low-density a-InGaZnO<sub>4</sub> (5.24 g/cm³) with interstitial O (site with a peroxo group for q = 0, binding Ga (1.93 Å) and In (2.28 Å) through one O, Zn (1.96 Å) and In (2.22 Å) through the other) was studied in HISS (remark: a learned potential made the glass; not checked against measurements, and a related check on crystals missed; a single hole may be bound too weakly; one site in one model; a lower form of another sort isn't counted), where its effective electron correlation energy (U) equals -0.57 eV.
An N atom (bonded to 3 C and Al) of intact adsorbed AlH3(NEtMe2) on silanol-terminated SiO<sub>2</sub> (α-cristobalite, (101) face) with 4.9 single ≡Si–OH sites per nm² (surface coverage 0.61 nm⁻²) was studied in PBEsol ΔSCF on r2SCAN+rVV10 geometries (remark: its lab check passed, but had no case like this), where its BE(N 1s) relative to E<sub>vac</sub> of the surface prior to adsorption (single-line experimental calibration) equals 405.95 eV.